DFT results

Formula	Method	Remark	Result
gas-phase reaction ZrCp2Me2 → ZrCpMe2 + Cp	PBE0-D3(BJ)	not checked against measurements	bond dissociation enthalpy at 298 K 418.0 kJ/mol; reaction entropy at 298 K and 1 bar 246 J/(mol K)
gas-phase reaction CoMe(CO)4 → Co(CO)4 + Me	r2SCAN-D4//PBE0-D3(BJ)	-	bond dissociation enthalpy at 298 K 165.7 kJ/mol
gas-phase reaction MoF4(OH) → MoF3(OH) + F	ωB97M-V//PBE0-D3(BJ)	-	bond dissociation enthalpy at 298 K 414.9 kJ/mol; Gibbs energy of reaction at 298 K and 1 bar 369 kJ/mol; Gibbs energy of reaction at 500 K and 1 bar 338 kJ/mol; Gibbs energy of reaction at 700 K and 1 bar 308 kJ/mol
gas-phase reaction Al(OSiMe3)3 → Al(OSiMe3)2 + OSiMe3	ωB97M-V//PBE0-D3(BJ)	not checked against measurements	bond dissociation enthalpy at 298 K 568.9 kJ/mol; Gibbs energy of reaction at 298 K and 1 bar 509 kJ/mol; Gibbs energy of reaction at 500 K and 1 bar 465 kJ/mol; Gibbs energy of reaction at 700 K and 1 bar 421 kJ/mol